First-principles data

crystal & space group & case & method & remark & theoretical energy band gap [eV] & experiment \\
\hline
Y2Sc2AlN5 & R3m & -2% uniaxial strain along [1-100] & HSE06 & - & 1.07 & - \\
Sr2RuBO6 & Fm-3m & - & PBEsol+DMFT & not the ground state & 0.74 & - \\
CaO & P4$_2$/mnm & - & GW (G₀W₀@HSE06) & - & 5.12 & CaO (rock-salt, Fm-3m): band gap = 7.09 eV \\
YV2Sn2 & I4/mmm & - & LAK & - & 0.00 & - \\